ordered TiTa0.5Nb0.5Ge2As2 [#107] | DFT (r2SCAN) | atomic volume: 16.8 Å3/atom
ordered MgAuAl0.75Ga0.25 [#215] | hybrid DFT (HSE06) | atomic volume: 20.0 Å3/atom
Au4HfSc [#123] | hybrid DFT (HSE06) | atomic volume: 18.3 Å3/atom
SbGaTe3 [#11] | r²SCAN+D3(BJ) | atomic volume: 32.3 Å3/atom
AuPdPt2Sr8 [#2] | hybrid DFT (HSE06) | atomic volume: 40.8 Å3/atom
AlCu3Y2 [#8] | DFT (PBEsol) | atomic volume: 17.9 Å3/atom
Zn2PbTe3 [#44] | DFT (r2SCAN) | atomic volume: 33.9 Å3/atom
InZr3B4 [#47] | MACE-MPA-0 (machine-learned potential) | atomic volume: 13.7 Å3/atom
Bi4MgO8 [#2] | DFT (PBEsol) | atomic volume: 15.1 Å3/atom
Al5N2PSbAs [#8] | PET-MAD-S 1.6 (machine-learned potential) | atomic volume: 16.8 Å3/atom
ordered Sn0.125Si0.875 [#146], +3% biaxial strain in the (0001) plane | DFT (r2SCAN) | atomic volume: 20.5 Å3/atom
ordered Sn0.5Ge0.2Si0.3 [#160], at 1 GPa | DFT (PBEsol) | atomic volume: 27.1 Å3/atom
ScPtIn [P-62m] | DFT (PBEsol) | atomic volume: 19.0 Å3/atom
BeCdSe2 [#8] | DFT (r2SCAN) | atomic volume: 22.4 Å3/atom
ordered Ge0.375Si0.625 [#115] | rev-vdW-DF2 | atomic volume: 21.5 Å3/atom
ordered AlP0.25As0.75 [#25], -4.5% uniaxial strain along [001] | DFT (r2SCAN) | atomic volume: 21.9 Å3/atom